First-principles data

| formula | space group | case | functional | remark | ²⁵Mg A-tensor eigenvalue closest to zero [MHz] | ²⁵Mg HFC principal component Aii (middle in magnitude) [MHz] | magnesium-25 hyperfine interaction along the principal axis of strongest coupling [MHz] |
|---|---|---|---|---|---|---|---|
| 4H-SiC | - | defect pair of a substitutional Mg impurity at the Si site and a substitutional O impurity at the C site, 4H polytype, charge -1, spin 1/2, on the hexagonal site of C and the quasi-cubic site of Si, about Cs symmetry, nucleus: Mg with 1 O at 2.05 Å and 3 C at 2.07 to 2.10 Å, part of the defect, 3.42 Å from the atom with the most spin | DFT-HSE06 | the isotropic part lacks core polarization | -0.71 | -0.72 | -0.98 |
| β-Ga2O3 | C2/m | Mg on Ga's site next to Sn on Ga's site, charge +1, spin 1/2, on the Ga site with 6 O at a mean 2.00 Å and the Ga site with 6 O at a mean 2.00 Å, about C1 symmetry, nucleus: Mg with 6 O at 1.98 to 2.12 Å, part of the defect, 2.12 Å from the atom with the most spin | DFT-HSE06 | the isotropic part lacks core polarization | 1.49 | 2.37 | 2.37 |